First-principles data

[PBEsol] cotunnite-type barium dichloride, substitutional Te on the Cl site (12-fold site), 6.25% Te-doped: net spin magnetic moment per cell = 1 μ_B, maximum local spin moment = 0.324 μ_B
[PW91] (10-11) hexagonal-diamond germanium surface, 10.7 Å layer with hydrogen surface passivation: valence band maximum below the vacuum level = 4.49 eV
[HSE06] thallium antimony ditelluride (TlSbTe2) [#166], (11-20) surface, 11.2 Å thick: E_vac − E_CBM = 4.24 eV
[PBEsol] ordered KAg2Cl2I0.5Br0.5 [#6]: mass per unit volume = 4.096 g/cm³, average nearest-neighbor distance ⟨dNN⟩ = 2.698 Å, lattice parameter along the a axis = 6.723 Å, unit-cell parameter b = 5.655 Å, c = 9.703 Å, lattice angle β of the conventional cell = 109.4 deg
[PBEsol] (001) CrB-type BaPb surface, 7.2 Å thick: surface energy σ = 0.55 J/m2
[PBEsol] Pd1 Pt1 Si2 [#99], substitutional Al on the Si site (next to 4 Pd and 2 Pt), 1 of 16 replaced: D(E) averaged from about 0.4 eV below to about 0.4 eV above EF = 0.189 states/eV per atom
[PBE] MgCd3HgTe5 [Imm2]: electron effective mass = 0.05 m0
[MACE-MPA-0+D3(BJ) (machine-learned potential)] zinc metasilicate (ZnSiO3) [#155], neutral Si vacancy, 40-site supercell, all Δμ = 0 relative to the elemental phases: E_form = 10.99 eV
[r2SCAN] ordered In0.8Al0.2P0.6Sb0.4 [#160] (remark: doubtful: it includes the strain energy of another functional's geometry): formation energy from the elements = -0.31 eV/atom
[PET-MAD-S 1.6 (machine-learned potential)] (010) ordered Sn0.5Si0.5O2 surface [#14], 9.1 Å thick: surface energy σ = 1.18 J/m2
[PBEsol] (010) Co1 Cu1 Ge1 Si1 surface [#26], 5.7 Å thick: D(E) averaged from about 0.2 eV below to about 0.2 eV above EF = 0.761 states/eV per atom
[r2SCAN] (100) Mg1 Nb1 O6 Ta1 surface [#113], 7.1 Å thick: valence band maximum below the vacuum level = 8.23 eV
[PBE] zinc telluride (ZnTe) [#216], substitutional B on the Zn site, 1 of 16 replaced: theoretical largest gap near EF = 0.961 eV, theoretical highest occupied to lowest unoccupied eigenvalue gap = 0.000 eV; vs measured: undoped ZnTe (F-43m): band gap 2.28 eV (298 K)
[LDA] As1 Ir1 Sc1 [#157], neutral N interstitial defect, simulation box of 27 atoms: D(E) averaged from about 0.4 eV below to about 0.4 eV above EF = 0.441 states/eV per atom
[PBE] CrSi [P213]: D(E) averaged from about 0.4 eV below to about 0.4 eV above EF = 0.970 states/eV per atom
[HSE03] CsCrF4 [P-62m]: net spin moment = 0.50 μB per atom